First-principles data

The neutral point defect V_Sr in RuScSr2O6 (space group C2/m) (cell size N_atoms = 30) was studied in r²SCAN (remark: not the ground state), where its highest spin magnetic moment among all atomic sites equals 1.438 Bohr magnetons.